Simulation summary

A (0001)-oriented surface of PtCu₃ (space group P6₃/mmc) (6.3 Å film) was studied in r²SCAN+SOC (remark: doubtful), where its electron work function equals 5.13 eV.